First-principles data

PET-OMat-S (machine-learned potential) run on monoclinic InAl₂GaAs₂Sb₂ (No. 8) finished: ΔHf = -0.22 eV per atom
MACE-MPA-0 (machine-learned potential) run on cubic rubidium lanthanum osmium oxide Rb₂LaOsO₆ (No. 225) finished: ΔHf = -2.05 eV per atom